Relaxed structures from a DFT study of Ni at the coincidence interface of Mo(110) with N-terminated WC-type TaN(0001)

They can include metastable forms and reference structures, such as a clean host or a free molecule. Learned potentials proposed many of the starting structures, and made any amorphous part.

A slab (Mo88N56NiTa42), relaxed in r2SCAN with the first 43 atoms held:
187
Lattice="0 7.7175 0 -13.6428 0 0 0 0 34.03" pbc="T T F"
Ta -7.311 0.34 13.397
Ta -13.247 1.516 13.412
Ta -2.503 2.002 13.376
Ta -5.38 2.527 13.371
Ta -8.296 3.112 13.43
Ta -0.578 4.255 13.393
Ta -3.467 4.739 13.373
Ta -6.343 5.292 13.394
Ta -12.262 6.477 13.447
Ta -1.54 6.986 13.381
Ta -4.421 7.488 13.366
Ta -10.272 0.92 13.471
Ta -11.268 3.704 13.487
Ta -9.288 5.874 13.455
N -6.949 1.996 14.668
N -7.91 4.771 14.691
N -5.987 6.945 14.685
N -8.869 7.511 14.684
N -12.034 0.483 14.808
N -1.248 0.929 14.797
N -4.09 1.382 14.767
N -9.873 2.564 14.752
N -13.005 3.226 14.801
N -2.207 3.646 14.785
N -5.044 4.138 14.751
N -0.305 5.943 14.792
N -3.147 6.373 14.777
N -10.993 5.407 14.867
Mo -2.553 1.939 16.229
Mo -5.4 2.187 16.242
Mo -0.736 4.326 16.245
Mo -3.5 4.634 16.224
Mo -1.613 6.983 16.233
Mo -4.436 7.294 16.222
Mo -13.432 1.659 16.27
Mo -9.119 4.539 16.331
Mo -6.352 4.677 16.347
Mo -12.505 6.724 16.314
Mo -10.798 1.793 16.408
Mo -8.129 2.03 16.39
Mo -9.86 7.12 16.394
Mo -7.203 7.239 16.376
Mo -11.783 4.179 16.456
N -1.131 0.949 6.517
N -4.055 1.506 6.498
N -6.983 2.056 6.526
N -12.826 3.148 6.547
N -2.105 3.708 6.507
N -5.031 4.263 6.503
N -7.957 4.809 6.543
N -0.157 5.907 6.531
N -3.08 6.466 6.499
N -6.007 7.019 6.512
N -11.853 0.388 6.557
N -9.905 2.596 6.564
N -10.879 5.349 6.565
N -8.931 7.561 6.554
Ta -2.457 2.037 7.529
Ta -5.387 2.59 7.528
Ta -3.433 4.795 7.524
Ta -6.365 5.344 7.542
Ta -1.482 6.996 7.541
Ta -4.41 7.552 7.521
Ta -7.344 0.38 7.556
Ta -10.271 0.921 7.597
Ta -13.181 1.476 7.572
Ta -8.321 3.133 7.576
Ta -11.241 3.676 7.599
Ta -0.509 4.236 7.557
Ta -9.297 5.885 7.591
Ta -12.211 6.433 7.587
N -1.173 0.915 9.124
N -4.11 1.458 9.104
N -7.05 2.009 9.132
N -2.151 3.668 9.113
N -5.091 4.213 9.109
N -8.026 4.768 9.15
N -0.197 5.879 9.139
N -3.129 6.421 9.106
N -6.071 6.968 9.118
N -11.9 0.367 9.166
N -9.968 2.568 9.173
N -12.867 3.125 9.156
N -10.934 5.325 9.175
N -8.999 7.526 9.162
Ta -7.361 0.352 10.521
Ta -13.203 1.473 10.536
Ta -2.483 2.011 10.494
Ta -5.409 2.554 10.493
Ta -8.336 3.112 10.542
Ta -0.533 4.226 10.519
Ta -3.458 4.762 10.489
Ta -6.385 5.311 10.509
Ta -1.508 6.977 10.504
Ta -4.433 7.515 10.487
Ta -10.284 0.916 10.566
Ta -11.256 3.676 10.572
Ta -9.31 5.872 10.559
Ta -12.229 6.434 10.555
N -4.101 1.441 11.929
N -2.164 3.663 11.944
N -5.074 4.197 11.937
N -3.132 6.407 11.933
N -6.044 6.954 11.939
N -11.914 0.385 12.007
N -1.191 0.92 11.956
N -7.023 2.002 11.95
N -9.959 2.572 12.016
N -12.885 3.145 11.994
N -8.001 4.765 11.974
N -10.94 5.336 12.027
N -0.218 5.893 11.973
N -8.982 7.523 11.99
Mo -0.846 0.587 18.502
Mo -6.306 0.713 18.495
Mo -3.577 0.689 18.475
Mo -1.768 3.201 18.494
Mo -7.243 3.282 18.496
Mo -4.483 3.282 18.48
Mo -13.59 5.703 18.545
Mo -8.166 5.828 18.526
Mo -2.666 5.808 18.477
Mo -5.402 5.856 18.479
Mo -11.803 0.553 18.598
Mo -9.06 0.661 18.604
Mo -12.708 3.115 18.62
Mo -9.973 3.195 18.623
Mo -10.877 5.73 18.614
Mo -5.418 1.986 20.739
Mo -2.691 1.956 20.735
Mo -3.604 4.544 20.731
Mo -4.502 7.124 20.732
Mo -1.786 7.087 20.744
Mo -13.619 1.926 20.774
Mo -10.866 1.914 20.817
Mo -8.131 1.945 20.787
Mo -11.795 4.485 20.809
Mo -9.035 4.503 20.798
Mo -0.883 4.514 20.762
Mo -6.317 4.551 20.758
Mo -12.701 7.064 20.788
Mo -9.952 7.06 20.798
Mo -7.221 7.104 20.775
Mo -3.605 0.652 22.949
Mo -11.788 0.64 23.01
Mo -0.879 0.645 22.979
Mo -9.039 0.655 23.018
Mo -6.316 0.668 22.972
Mo -12.701 3.216 23.005
Mo -9.964 3.222 23.004
Mo -7.219 3.247 23.012
Mo -4.511 3.23 22.974
Mo -1.801 3.221 22.983
Mo -13.619 5.789 22.992
Mo -10.866 5.795 23.019
Mo -8.138 5.806 23.017
Mo -5.436 5.791 22.992
Mo -2.701 5.796 22.971
Mo -13.609 1.937 25.239
Mo -8.136 1.93 25.189
Mo -2.689 1.937 25.189
Mo -5.423 1.98 25.199
Mo -11.788 4.509 25.244
Mo -9.03 4.464 25.219
Mo -3.632 4.539 25.23
Mo -0.882 4.507 25.232
Mo -12.7 7.076 25.241
Mo -9.959 7.051 25.242
Mo -4.498 7.093 25.173
Mo -1.79 7.093 25.233
Mo -10.866 1.923 25.267
Mo -6.348 4.521 25.289
Mo -7.151 7.104 25.267
Ni -8.338 5.827 27.159
Mo -9.017 0.591 27.336
Mo -3.718 0.622 27.313
Mo -0.896 0.657 27.344
Mo -9.974 3.197 27.3
Mo -4.383 3.216 27.306
Mo -1.832 3.211 27.334
Mo -2.725 5.836 27.309
Mo -11.802 0.596 27.363
Mo -12.663 3.225 27.353
Mo -13.636 5.766 27.36
Mo -10.924 5.791 27.355
Mo -6.716 1.552 27.531
Mo -5.983 6.995 27.554

A slab (Mo88N56NiTa42), relaxed in r2SCAN with the first 43 atoms held:
187
Lattice="0 7.7175 0 -13.6428 0 0 0 0 34.03" pbc="T T F"
Ta -7.311 0.34 13.397
Ta -13.247 1.516 13.412
Ta -2.503 2.002 13.376
Ta -5.38 2.527 13.371
Ta -8.296 3.112 13.43
Ta -0.578 4.255 13.393
Ta -3.467 4.739 13.373
Ta -6.343 5.292 13.394
Ta -12.262 6.477 13.447
Ta -1.54 6.986 13.381
Ta -4.421 7.488 13.366
Ta -10.272 0.92 13.471
Ta -11.268 3.704 13.487
Ta -9.288 5.874 13.455
N -6.949 1.996 14.668
N -7.91 4.771 14.691
N -5.987 6.945 14.685
N -8.869 7.511 14.684
N -12.034 0.483 14.808
N -1.248 0.929 14.797
N -4.09 1.382 14.767
N -9.873 2.564 14.752
N -13.005 3.226 14.801
N -2.207 3.646 14.785
N -5.044 4.138 14.751
N -0.305 5.943 14.792
N -3.147 6.373 14.777
N -10.993 5.407 14.867
Mo -2.553 1.939 16.229
Mo -5.4 2.187 16.242
Mo -0.736 4.326 16.245
Mo -3.5 4.634 16.224
Mo -1.613 6.983 16.233
Mo -4.436 7.294 16.222
Mo -13.432 1.659 16.27
Mo -9.119 4.539 16.331
Mo -6.352 4.677 16.347
Mo -12.505 6.724 16.314
Mo -10.798 1.793 16.408
Mo -8.129 2.03 16.39
Mo -9.86 7.12 16.394
Mo -7.203 7.239 16.376
Mo -11.783 4.179 16.456
N -1.131 0.949 6.517
N -4.055 1.506 6.498
N -6.983 2.056 6.526
N -12.826 3.148 6.547
N -2.105 3.708 6.507
N -5.031 4.263 6.503
N -7.957 4.809 6.543
N -0.157 5.907 6.531
N -3.08 6.466 6.5
N -6.007 7.019 6.512
N -11.853 0.388 6.557
N -9.905 2.596 6.564
N -10.879 5.349 6.565
N -8.932 7.561 6.555
Ta -2.457 2.037 7.529
Ta -5.387 2.59 7.528
Ta -3.433 4.795 7.524
Ta -6.365 5.344 7.542
Ta -1.482 6.996 7.541
Ta -4.41 7.551 7.521
Ta -7.344 0.38 7.556
Ta -10.27 0.921 7.597
Ta -13.181 1.476 7.572
Ta -8.321 3.133 7.576
Ta -11.241 3.676 7.6
Ta -0.509 4.236 7.557
Ta -9.296 5.885 7.591
Ta -12.211 6.434 7.588
N -1.173 0.915 9.124
N -4.109 1.458 9.104
N -7.05 2.01 9.132
N -2.151 3.668 9.113
N -5.091 4.213 9.109
N -8.026 4.767 9.15
N -0.197 5.879 9.14
N -3.129 6.421 9.106
N -6.071 6.968 9.118
N -11.9 0.367 9.166
N -9.968 2.568 9.173
N -12.867 3.125 9.156
N -10.934 5.325 9.175
N -8.999 7.526 9.162
Ta -7.361 0.352 10.521
Ta -13.203 1.473 10.536
Ta -2.483 2.011 10.494
Ta -5.409 2.554 10.493
Ta -8.336 3.112 10.542
Ta -0.533 4.226 10.519
Ta -3.458 4.762 10.489
Ta -6.385 5.311 10.509
Ta -1.508 6.977 10.504
Ta -4.433 7.515 10.487
Ta -10.284 0.916 10.566
Ta -11.256 3.676 10.572
Ta -9.31 5.872 10.559
Ta -12.229 6.434 10.555
N -4.101 1.441 11.929
N -2.164 3.663 11.943
N -5.073 4.197 11.937
N -3.132 6.407 11.933
N -6.044 6.954 11.939
N -11.914 0.385 12.007
N -1.191 0.92 11.956
N -7.022 2.002 11.95
N -9.959 2.572 12.016
N -12.886 3.145 11.994
N -8.001 4.765 11.974
N -10.94 5.336 12.027
N -0.217 5.893 11.973
N -8.982 7.523 11.99
Mo -0.847 0.585 18.501
Mo -6.303 0.712 18.498
Mo -3.577 0.691 18.473
Mo -1.767 3.199 18.495
Mo -7.24 3.281 18.498
Mo -4.483 3.281 18.482
Mo -13.589 5.703 18.546
Mo -8.167 5.828 18.527
Mo -2.668 5.808 18.478
Mo -5.399 5.856 18.48
Mo -11.8 0.553 18.598
Mo -9.06 0.662 18.606
Mo -12.708 3.114 18.618
Mo -9.973 3.194 18.624
Mo -10.878 5.727 18.609
Mo -5.416 1.978 20.742
Mo -2.693 1.951 20.735
Mo -3.603 4.537 20.727
Mo -4.504 7.119 20.744
Mo -1.794 7.089 20.745
Mo -13.617 1.925 20.773
Mo -10.868 1.92 20.815
Mo -8.127 1.942 20.786
Mo -11.791 4.49 20.812
Mo -9.03 4.502 20.799
Mo -6.319 4.549 20.753
Mo -0.885 4.511 20.758
Mo -12.701 7.061 20.783
Mo -9.948 7.068 20.806
Mo -7.216 7.099 20.766
Mo -11.791 0.641 23.001
Mo -9.043 0.645 23.009
Mo -3.619 0.642 22.983
Mo -0.883 0.643 22.983
Mo -6.33 0.653 22.994
Mo -12.705 3.217 22.998
Mo -9.958 3.216 23.018
Mo -7.22 3.224 23.02
Mo -4.515 3.23 22.972
Mo -1.798 3.228 22.965
Mo -13.625 5.793 22.999
Mo -10.876 5.787 23.012
Mo -8.136 5.794 23.017
Mo -5.421 5.796 22.979
Mo -2.697 5.797 22.969
Mo -13.614 1.928 25.225
Mo -10.881 1.929 25.244
Mo -8.14 1.937 25.239
Mo -5.375 1.919 25.247
Mo -2.664 1.982 25.168
Mo -11.794 4.505 25.248
Mo -3.63 4.535 25.24
Mo -0.876 4.511 25.213
Mo -4.54 7.035 25.204
Mo -12.707 7.073 25.24
Mo -9.968 7.086 25.234
Mo -1.82 7.1 25.24
Mo -9.049 4.51 25.256
Mo -6.309 4.496 25.263
Mo -7.206 7.067 25.256
Ni -3.561 0.712 27.086
Mo -6.34 0.702 27.31
Mo -0.84 0.656 27.341
Mo -7.216 3.138 27.326
Mo -4.506 3.215 27.296
Mo -1.82 3.182 27.312
Mo -8.249 5.799 27.339
Mo -2.627 5.78 27.315
Mo -11.814 0.62 27.361
Mo -9.057 0.626 27.366
Mo -12.731 3.248 27.351
Mo -9.975 3.154 27.364
Mo -10.848 5.784 27.363
Mo -0.043 5.793 27.355

A slab (Mo88N56NiTa42), relaxed in r2SCAN with the first 43 atoms held:
187
Lattice="0 7.7175 0 -13.6428 0 0 0 0 34.03" pbc="T T F"
Ta -7.311 0.34 13.397
Ta -13.247 1.516 13.412
Ta -2.503 2.002 13.376
Ta -5.38 2.527 13.371
Ta -8.296 3.112 13.43
Ta -0.578 4.255 13.393
Ta -3.467 4.739 13.373
Ta -6.343 5.292 13.394
Ta -12.262 6.477 13.447
Ta -1.54 6.986 13.381
Ta -4.421 7.488 13.366
Ta -10.272 0.92 13.471
Ta -11.268 3.704 13.487
Ta -9.288 5.874 13.455
N -6.949 1.996 14.668
N -7.91 4.771 14.691
N -5.987 6.945 14.685
N -8.869 7.511 14.684
N -12.034 0.483 14.808
N -1.248 0.929 14.797
N -4.09 1.382 14.767
N -9.873 2.564 14.752
N -13.005 3.226 14.801
N -2.207 3.646 14.785
N -5.044 4.138 14.751
N -0.305 5.943 14.792
N -3.147 6.373 14.777
N -10.993 5.407 14.867
Mo -2.553 1.939 16.229
Mo -5.4 2.187 16.242
Mo -0.736 4.326 16.245
Mo -3.5 4.634 16.224
Mo -1.613 6.983 16.233
Mo -4.436 7.294 16.222
Mo -13.432 1.659 16.27
Mo -9.119 4.539 16.331
Mo -6.352 4.677 16.347
Mo -12.505 6.724 16.314
Mo -10.798 1.793 16.408
Mo -8.129 2.03 16.39
Mo -9.86 7.12 16.394
Mo -7.203 7.239 16.376
Mo -11.783 4.179 16.456
N -1.131 0.949 6.517
N -4.055 1.506 6.498
N -6.982 2.056 6.526
N -12.826 3.148 6.547
N -2.105 3.708 6.507
N -5.031 4.263 6.503
N -7.956 4.809 6.543
N -0.157 5.907 6.531
N -3.08 6.466 6.499
N -6.007 7.019 6.512
N -11.853 0.388 6.557
N -9.905 2.596 6.564
N -10.879 5.349 6.565
N -8.931 7.561 6.554
Ta -2.457 2.037 7.529
Ta -5.387 2.59 7.528
Ta -3.432 4.795 7.524
Ta -6.365 5.345 7.542
Ta -1.482 6.996 7.541
Ta -4.41 7.552 7.521
Ta -7.344 0.38 7.556
Ta -10.271 0.921 7.597
Ta -13.181 1.476 7.572
Ta -8.321 3.133 7.576
Ta -11.241 3.676 7.6
Ta -0.509 4.236 7.557
Ta -9.297 5.885 7.591
Ta -12.211 6.433 7.588
N -1.173 0.915 9.124
N -4.11 1.458 9.104
N -7.05 2.01 9.132
N -2.151 3.668 9.113
N -5.091 4.213 9.109
N -8.026 4.768 9.15
N -0.197 5.879 9.139
N -3.129 6.421 9.106
N -6.071 6.968 9.118
N -11.9 0.367 9.166
N -9.968 2.568 9.173
N -12.867 3.125 9.156
N -10.934 5.325 9.175
N -8.999 7.526 9.162
Ta -7.361 0.352 10.521
Ta -13.203 1.473 10.536
Ta -2.483 2.011 10.494
Ta -5.409 2.554 10.493
Ta -8.336 3.112 10.542
Ta -0.533 4.226 10.519
Ta -3.458 4.762 10.489
Ta -6.385 5.311 10.509
Ta -1.508 6.977 10.504
Ta -4.433 7.515 10.487
Ta -10.284 0.916 10.566
Ta -11.256 3.676 10.572
Ta -9.31 5.872 10.559
Ta -12.229 6.434 10.555
N -4.101 1.441 11.929
N -2.164 3.663 11.944
N -5.073 4.197 11.937
N -3.132 6.407 11.933
N -6.044 6.954 11.939
N -11.914 0.385 12.007
N -1.191 0.92 11.956
N -7.022 2.002 11.95
N -9.959 2.572 12.016
N -12.886 3.145 11.994
N -8.001 4.765 11.974
N -10.94 5.336 12.027
N -0.218 5.893 11.973
N -8.981 7.523 11.99
Mo -0.847 0.584 18.502
Mo -6.303 0.712 18.497
Mo -3.577 0.689 18.475
Mo -1.766 3.198 18.496
Mo -7.24 3.28 18.495
Mo -4.484 3.281 18.481
Mo -13.59 5.704 18.544
Mo -8.168 5.827 18.527
Mo -2.666 5.806 18.48
Mo -5.4 5.855 18.481
Mo -11.8 0.553 18.597
Mo -9.059 0.662 18.607
Mo -12.71 3.114 18.619
Mo -9.973 3.195 18.624
Mo -10.879 5.73 18.609
Mo -5.416 1.98 20.746
Mo -2.691 1.952 20.732
Mo -3.602 4.539 20.723
Mo -4.503 7.118 20.739
Mo -1.791 7.088 20.746
Mo -13.614 1.923 20.774
Mo -10.867 1.92 20.815
Mo -8.126 1.94 20.782
Mo -11.791 4.491 20.81
Mo -9.032 4.502 20.795
Mo -6.314 4.549 20.754
Mo -0.888 4.51 20.766
Mo -12.703 7.061 20.787
Mo -9.949 7.069 20.805
Mo -7.214 7.101 20.768
Mo -11.792 0.641 23.002
Mo -9.038 0.648 23.01
Mo -6.328 0.649 23
Mo -3.612 0.641 22.976
Mo -0.885 0.645 22.985
Mo -12.703 3.217 22.997
Mo -9.955 3.215 23.02
Mo -7.225 3.235 23.013
Mo -4.506 3.23 22.969
Mo -1.798 3.22 22.974
Mo -13.618 5.79 22.992
Mo -10.873 5.791 23.01
Mo -8.137 5.794 23.009
Mo -5.415 5.796 22.987
Mo -2.708 5.797 22.985
Mo -13.609 1.938 25.228
Mo -10.873 1.937 25.239
Mo -5.393 1.942 25.19
Mo -2.692 1.915 25.217
Mo -11.788 4.518 25.242
Mo -9.056 4.521 25.25
Mo -3.622 4.521 25.238
Mo -0.881 4.498 25.211
Mo -7.219 7.034 25.229
Mo -12.699 7.079 25.241
Mo -9.959 7.098 25.238
Mo -1.788 7.075 25.226
Mo -8.116 1.941 25.259
Mo -6.314 4.513 25.255
Mo -4.531 7.094 25.258
Ni -6.379 0.769 27.147
Mo -3.568 0.664 27.303
Mo -4.518 3.113 27.272
Mo -7.293 3.225 27.306
Mo -1.787 3.228 27.34
Mo -8.191 5.807 27.313
Mo -2.607 5.783 27.326
Mo -11.785 0.623 27.371
Mo -9.092 0.658 27.353
Mo -0.864 0.691 27.356
Mo -12.705 3.243 27.356
Mo -9.979 3.191 27.36
Mo -10.846 5.792 27.361
Mo -0.006 5.812 27.359

A slab (Mo89N56NiTa42, net moment 0.7 μB), relaxed in r2SCAN with the first 43 atoms held:
188
Lattice="0 7.7175 0 -13.6428 0 0 0 0 34.03" pbc="T T F"
Ta -7.311 0.34 13.397
Ta -13.247 1.516 13.412
Ta -2.503 2.002 13.376
Ta -5.38 2.527 13.371
Ta -8.296 3.112 13.43
Ta -0.578 4.255 13.393
Ta -3.467 4.739 13.373
Ta -6.343 5.292 13.394
Ta -12.262 6.477 13.447
Ta -1.54 6.986 13.381
Ta -4.421 7.488 13.366
Ta -10.272 0.92 13.471
Ta -11.268 3.704 13.487
Ta -9.288 5.874 13.455
N -6.949 1.996 14.668
N -7.91 4.771 14.691
N -5.987 6.945 14.685
N -8.869 7.511 14.684
N -12.034 0.483 14.808
N -1.248 0.929 14.797
N -4.09 1.382 14.767
N -9.873 2.564 14.752
N -13.005 3.226 14.801
N -2.207 3.646 14.785
N -5.044 4.138 14.751
N -0.305 5.943 14.792
N -3.147 6.373 14.777
N -10.993 5.407 14.867
Mo -2.553 1.939 16.229
Mo -5.4 2.187 16.242
Mo -0.736 4.326 16.245
Mo -3.5 4.634 16.224
Mo -1.613 6.983 16.233
Mo -4.436 7.294 16.222
Mo -13.432 1.659 16.27
Mo -9.119 4.539 16.331
Mo -6.352 4.677 16.347
Mo -12.505 6.724 16.314
Mo -10.798 1.793 16.408
Mo -8.129 2.03 16.39
Mo -9.86 7.12 16.394
Mo -7.203 7.239 16.376
Mo -11.783 4.179 16.456
Ni -11.528 2.049 5.697
N -11.865 0.381 6.501
N -1.156 0.949 6.515
N -4.075 1.513 6.497
N -6.995 2.034 6.514
N -9.911 2.602 6.504
N -12.85 3.14 6.49
N -2.122 3.697 6.491
N -5.018 4.274 6.511
N -7.976 4.825 6.53
N -0.171 5.918 6.508
N -3.104 6.487 6.498
N -6.016 7.007 6.509
N -8.942 7.562 6.549
N -10.879 5.35 6.551
Ta -7.35 0.379 7.532
Ta -2.452 2.042 7.502
Ta -5.409 2.608 7.535
Ta -3.408 4.805 7.523
Ta -1.47 6.984 7.54
Ta -4.42 7.559 7.51
Ta -13.19 1.463 7.629
Ta -8.312 3.141 7.56
Ta -0.503 4.252 7.551
Ta -6.375 5.322 7.555
Ta -9.311 5.886 7.565
Ta -12.211 6.413 7.572
Ta -10.264 0.915 7.66
Ta -11.255 3.693 7.672
N -1.165 0.913 9.128
N -4.112 1.458 9.098
N -7.048 2.018 9.129
N -2.145 3.672 9.109
N -5.095 4.211 9.114
N -8.019 4.761 9.147
N -0.193 5.875 9.141
N -3.124 6.417 9.105
N -6.071 6.966 9.111
N -11.896 0.374 9.157
N -9.971 2.569 9.166
N -12.862 3.123 9.151
N -10.937 5.325 9.186
N -9.001 7.531 9.169
Ta -7.359 0.353 10.516
Ta -13.204 1.473 10.543
Ta -2.484 2.011 10.488
Ta -5.409 2.553 10.494
Ta -8.334 3.113 10.538
Ta -0.534 4.225 10.516
Ta -3.459 4.761 10.488
Ta -6.385 5.311 10.51
Ta -1.509 6.976 10.503
Ta -4.433 7.515 10.483
Ta -10.283 0.916 10.574
Ta -11.255 3.677 10.581
Ta -9.308 5.872 10.555
Ta -12.23 6.435 10.552
N -4.1 1.44 11.928
N -7.023 2.002 11.948
N -2.165 3.661 11.941
N -5.074 4.196 11.938
N -3.133 6.407 11.932
N -6.043 6.955 11.938
N -11.914 0.385 12.008
N -1.194 0.92 11.956
N -9.957 2.573 12.018
N -12.887 3.146 11.996
N -8.001 4.765 11.972
N -10.939 5.338 12.027
N -0.218 5.893 11.971
N -8.979 7.522 11.99
Mo -0.845 0.586 18.5
Mo -6.304 0.712 18.494
Mo -3.574 0.687 18.474
Mo -1.765 3.199 18.495
Mo -7.239 3.282 18.494
Mo -4.482 3.28 18.48
Mo -13.588 5.703 18.544
Mo -8.164 5.827 18.525
Mo -2.664 5.805 18.477
Mo -5.399 5.855 18.477
Mo -11.802 0.551 18.596
Mo -9.06 0.661 18.605
Mo -12.705 3.113 18.62
Mo -9.973 3.195 18.625
Mo -10.877 5.729 18.612
Mo -5.414 1.982 20.74
Mo -2.686 1.954 20.734
Mo -3.599 4.541 20.729
Mo -4.499 7.121 20.732
Mo -1.784 7.086 20.745
Mo -13.615 1.923 20.777
Mo -10.866 1.918 20.818
Mo -8.126 1.941 20.788
Mo -11.795 4.486 20.811
Mo -9.033 4.5 20.796
Mo -6.316 4.547 20.759
Mo -0.879 4.51 20.762
Mo -12.699 7.063 20.787
Mo -9.952 7.062 20.802
Mo -7.214 7.1 20.768
Mo -11.79 0.642 23.009
Mo -3.602 0.647 22.954
Mo -0.878 0.646 22.985
Mo -9.042 0.656 23.005
Mo -6.319 0.655 22.98
Mo -12.699 3.216 23.009
Mo -9.963 3.223 23.009
Mo -7.218 3.242 23.009
Mo -4.505 3.219 22.973
Mo -1.797 3.221 22.983
Mo -13.617 5.791 22.999
Mo -10.866 5.792 23.018
Mo -8.136 5.807 23.014
Mo -5.424 5.787 22.981
Mo -2.692 5.794 22.965
Mo -13.609 1.938 25.245
Mo -8.144 1.923 25.179
Mo -5.432 1.953 25.212
Mo -2.689 1.953 25.199
Mo -11.786 4.503 25.249
Mo -3.621 4.539 25.222
Mo -0.876 4.513 25.234
Mo -9.962 7.06 25.229
Mo -7.195 7.069 25.235
Mo -4.493 7.092 25.156
Mo -1.794 7.104 25.241
Mo -10.862 1.909 25.264
Mo -9.024 4.479 25.252
Mo -6.314 4.51 25.267
Mo -12.699 7.076 25.251
Mo -3.683 0.709 27.341
Mo -9.954 3.153 27.327
Mo -1.81 3.234 27.34
Mo -4.409 3.288 27.314
Mo -8.246 5.703 27.336
Mo -2.715 5.857 27.312
Mo -11.782 0.614 27.364
Mo -8.976 0.562 27.359
Mo -0.888 0.679 27.356
Mo -12.67 3.236 27.362
Mo -10.86 5.773 27.355
Mo -0.001 5.779 27.357
Mo -6.748 1.77 27.519
Mo -5.876 7.168 27.527
